## gaseous MoOI2, name: diiodooxomolybdenum
ωB97X-D3(BJ) results
zero-point energy correction: 0.121 eV